rock-salt GaN co-doped with 16.7 at.% Zn and 8.33 at.% Ta (cation basis), stress-free, one quasi-random Ga36Zn8Ta4N48 cell by HSE06 on r2SCAN+rVV10 geometries (remark: the same calculation in r2SCAN+rVV10 missed its lab check) -> ΔE relative to wurtzite 733.2 meV per formula unit
a-Si3N4 surface bearing 4.3 NH2 groups and 4.3 NH groups per nm², benzotriazole adsorbed, 1.16 nm² cell by r2SCAN+rVV10 (remark: not checked against measurements; one patch of a glass that a learned potential made; the slab has a lower form) -> molecular E_ads, negative for exothermic adsorption -1.09 eV
gas-phase ion-pair formation e⁻ + InMe(iPr) → In(iPr)⁺ + CH3⁻ + e⁻ by r2SCAN-D4//ωB97X-D3(BJ) (remark: not checked against measurements) -> thermochemical reaction threshold ΔE(0 K) 7.73 eV
Mn at the coincidence interface of Ru(0001) with Si-terminated 3C-SiC(111), one solute atom per 0.76 nm², matched at 4:3 surface cells, rotated by 30°, SiC strained by 1.4% and 1.4% by GGA-PBEsol (remark: not checked against measurements; an idealized interface, with no sites tried inside the SiC) -> E_seg at the most favorable segregation site, relative to a substitutional site in bulk Ru (negative if bound) -0.10 eV
tetragonal (P4mm) KNbO3(001) sandwiched between short-circuited Al(001) electrodes, 16 cation planes thick, ending in NbO2 below and KO above, fcc Al strained to fit the film, abrupt single-domain model, polarized away from the top interface, planes counted from the interface that the polarization points away from by r2SCAN+rVV10 (remark: not checked against measurements; an electrode reconstructed) -> mean QTAIM charge of the cations in cation plane 13 0.83 e, mean QTAIM charge of the cations in cation plane 14 2.80 e, mean QTAIM charge of the cations in cation plane 15 0.83 e, mean QTAIM charge of the cations in cation plane 16 2.14 e
interfacial H in the Al(111)/Ti-TiN(111) coincidence interface (Ti-terminated TiN), one solute atom per 0.90 nm², matched at 13:12 surface cells, rotated by 16.1°, TiN strained by -1.7% and -1.7% by r²SCAN (remark: this method missed its lab check; an idealized interface, with no sites tried inside the TiN; the fracture surfaces are metastable; the conductor would break within itself first) -> ΔW_sep per solute atom (Rice-Wang), solute on the Al fracture surface, negative for embrittlement -0.18 eV, change in work of separation per unit area (solute on the Al fracture surface) -0.03 J m-2
gas-phase ion-pair formation e⁻ + TiCl(OMe) → Ti(OMe)⁺ + Cl⁻ + e⁻ by r2SCAN-D4//ωB97X-D3(BJ) (remark: not checked against measurements) -> thermochemical reaction threshold ΔE(0 K) 7.77 eV
gas-phase ion-pair process e⁻ + AlCl2(OCH2CF3) → AlCl2⁺ + OCH2CF3⁻ + e⁻ by ωB97M-V//ωB97X-D3(BJ) (remark: not checked against measurements) -> thermochemical reaction threshold ΔE(0 K) 10.37 eV
elementary step N2O* + * → N2* + O* on Ni(111) by harmonic transition-state theory on r2SCAN+rVV10//rev-vdW-DF2 (remark: the same calculation in rev-vdW-DF2 missed its lab check on barriers) -> decadic logarithm of the forward rate coefficient in s⁻¹ at 200 °C 12.6, decadic logarithm of the forward rate coefficient in s⁻¹ at 300 °C 12.6, decadic logarithm of the forward rate coefficient in s⁻¹ at 400 °C 12.6, log10 kb (s⁻¹ per site, unit coverages) at 300 °C -11.7, log10 of the reactive uptake coefficient per gas-surface collision at T = 300 °C 0.0
amorphous Ga2O3, H atom (of a hydroxyl; nearest O at 0.975 and 1.74 Å; its O has Ga at 1.87 Å (which has 4 O), Ga at 1.89 Å (4 O)) at an O vacancy holding two H (charge +2; as one H on metal and a hydroxyl; the missing O was bonded to 3 Ga; nearest metals Ga at 1.8 Å, Ga at 1.9 Å, Ga at 2.4 Å, Ga at 3.1 Å and Ga at 3.5 Å) by r²SCAN (remark: such values missed their lab check, which had only other elements; a learned potential made the glass) -> ²H QCC (C_Q) 0.248 MHz, EFG asymmetry parameter η 0.09
Sc-doped m-HfO2 (P21/c), 12.5 cat% Sc, with 3.12% compensating O vacancies, clamped to the polar phase's (001) plane at -2% biaxial strain, in its own lowest orientation, one quasi-random Hf28Sc4O62 cell by r2SCAN+rVV10 (remark: not checked against measurements) -> mean static relative permittivity at constant strain 16.0, ε⊥ at constant strain (long axis ∥ film normal, twofold axis in the film plane) 14.6, orientationally averaged ε∞ 4.54, ε_min^S (static, smallest principal value) 14.0, ε2^S (static, ε1^S ≤ ε2^S ≤ ε3^S, principal values) 16.8, largest principal low-frequency dielectric constant, clamped (fixed strain) 17.2
dissociative attachment process e + HfF2(NH3) → F + HfF(NH3)⁻ in the gas phase by PBE0-D3(BJ)//ωB97X-D3(BJ) (remark: not checked against measurements; the spin-orbit correction may lower a closed shell slightly too much; a ground state's spin is unsure) -> thermochemical reaction threshold ΔE(0 K) 6.36 eV